DFT results

* complex of one oxygen vacancy and one added sulfur atom near the boundary between an amorphous Al2O3 film and bixbyite-phase In2O3(001), 0.0 Å into the bixbyite In2O3 from interface 1: r2SCAN (remark: one site in one model; not checked against measurements) passivation reaction energy (negative if exothermic) exchanging atoms with orthorhombic S8 (Fermi level at mid-gap of bixbyite In2O3) -0.90 eV, passivation reaction energy (negative if exothermic) from H2S, releasing H2 (Fermi level at mid-gap of bixbyite In2O3) -0.62 eV
* amorphous InGaZnO4 of low density (5.24 g/cm³), In atom (bonded to 5 O; 3.99 Å from the defect) at interstitial H (charge -1; as a hydroxyl; nearest metals Zn at 2.7 Å, In at 2.8 Å, Ga at 2.8 Å, In at 3.0 Å and Zn at 3.1 Å): r2SCAN (remark: not checked against measurements; a learned potential made the glass; metals trap two of the electrons, and in HSE06 such forms are almost never as stable as charge +1; includes a lasting rearrangement of the glass; without the cell's charged background, about 0.2 eV higher per unit of positive charge; with the core hole its sign may differ) initial-state ΔBE(In 1s) vs. the In mean in the defect-free film -0.13 eV, initial-state indium 1s core-electron binding energy minus that of the same atom without the defect 0.02 eV
* amorphous InGaZnO_x (In/Ga/Zn molar ratio 3/1/1), H atom (neighbours Zn at 1.72 Å (which has 4 O), In at 1.89 Å (4 O); nearest O at 2.49 and 2.52 Å) at interstitial H (charge 0; as H on metal; nearest metals Zn at 1.7 Å, In at 1.9 Å, In at 3.4 Å, In at 3.5 Å and Zn at 3.6 Å): HSE06 on r2SCAN geometries (remark: a learned potential made the glass; the structure isn't a minimum in HSE06; this form is never the stable one in HSE06) s contribution to the local spin moment in the PAW sphere 0.129 electrons
* five-coordinate site of α-AlF3(01-12), ligand transfer F* + HCOOH → HCOO* + HF, which hands HCOO to a top Al atom (originally bonded to 5 F), 1.92 nm² cell: r2SCAN+rVV10 (remark: this method missed its lab check on barriers; a lower path may exist) intrinsic activation energy (relative to the adsorbed reactant) 1.74 eV, energy of the transition state relative to the isolated reactants -0.44 eV, E_a,rev (from the adsorbed products) 1.69 eV
* GaN, substitutional Hg on the Ga site (HgGa), charge -1, no free-carrier scattering, 1e20 defects/cm³, averaged over directions: r2SCAN + T-matrix and Boltzmann transport (remark: this method missed its lab check on dopants that give free carriers; the defect's scattering is probably a little low) phonon thermal conductivity degradation (T = 300 K) 62 %, 1/κ_defective − 1/κ_pristine at room temperature 6.7 m K/kW
* GaAs(110), with one OH on each top Ga and one H on each top As, etch step *Ga + *AsH + HF(g) + HF(g) → *Ga-F + *AsH-H + HF(g) (HF splitting its H-F bond over Ga and AsH, with a second HF as the proton's relay), 1.35 nm² cell: r2SCAN+rVV10 (remark: not checked against measurements; a better way to the gas may need less; the surface is metastable, as it has a lower form) energy change on desorption of the gaseous product 0.55 eV
* gaseous WO2(OH)2, name: dihydroxodioxotungsten: B2GP-PLYP-D3(BJ)//ωB97X-D3(BJ) (remark: not checked against measurements; spin-contaminated) vertical ionization energy 11.58 eV
* H2 on Cp-precovered Mo(110) (2.3 Cp/nm²), 1.75 nm² cell: rev-vdW-DF2 (remark: an adsorbed state may be short-lived) q_Bader(ads) -0.20 e, work function change upon adsorption, ΔΦ 0.09 eV, highest adsorbate normal-mode frequency (harmonic approximation) 2385 cm-1
* H/W(110) at a coverage of 4.7 atoms/nm², recoil ejection of H from the surface, kick along the outward normal to the H atom, which has 3 H-W bonds to the surface and is outermost, 0.85 nm² cell at 0 K: r2SCAN molecular dynamics (remark: this method missed its lab check on differences between elements' cohesive energies) minimum recoil kinetic energy needed to escape the surface 3.24 eV, threshold recoil energy / frozen-atom removal energy 1.02
* the gas-phase dissociation SnCl2I⁺ → SnClI⁺ + Cl: ωB97M-V//ωB97X-D3(BJ) (remark: not checked against measurements) dissociation energy (T = 0 K) 2.88 eV
* amorphous In-Ga oxide (In:Ga = 3:1), In atom (neighbours O at 2.06, 2.11, 2.18, 2.26, 2.31 and 2.57 Å; nearest metal In at 3.08 Å; 4.98 Å from the defect) at an O vacancy (charge +1; the missing O was bonded to 1 In and 2 Ga; nearest metals Ga at 1.7 Å, Ga at 2.2 Å, In at 2.2 Å, In at 3.2 Å and Ga at 3.2 Å): r2SCAN (remark: not checked against measurements; a learned potential made the glass; this method's Ga and In couplings were 30 to 70% too small in two measured radicals; the isotropic part lacks core polarization; this form is never the stable one in HSE06) ¹¹⁵In Fermi contact hyperfine coupling 112 MHz, smallest-magnitude principal value of the ¹¹⁵In hyperfine tensor 109 MHz, ¹¹⁵In HFCC (intermediate-magnitude principal component) 110 MHz, principal value of A(¹¹⁵In) with the largest magnitude 116 MHz
* the gas-phase dissociative electron attachment e⁻ + CoOI → CoI + O⁻: PBE0-D3(BJ)//ωB97X-D3(BJ) (remark: not checked against measurements) thermodynamic threshold (T = 0 K) 2.68 eV